Formula & Symmetry & System & Theory & Remark & Result \\
\hline
MgZn3Se4 & P-43m & Ni on Mg's site, an ordered alloy & HSE06 & this method missed its lab check on levels & emission width at 300 K (hole capture at charge -1) 0.27 eV \\
MgZn7Se8 & F-43m & Bi on Zn's site, an ordered alloy, on the 4b site with 4 Se neighbours at a mean 2.47 Å & HSE06 & - & emission width at 300 K (hole capture at charge 0) 0.44 eV \\
InAl$_{3}$As$_{4}$ & P-43m & In-site C, alloy with an ordered atomic arrangement & HSE06 & this method missed its lab check on levels & emission width at 300 K (hole capture at charge 0) 0.26 eV \\